First-principles data

1. MgP4 (magnesium tetraphosphide) (P2_1/c), element: Cu: the filling of voids (a learned potential's choice of filling) incorporated Cu content x (atoms/f.u.) 0.67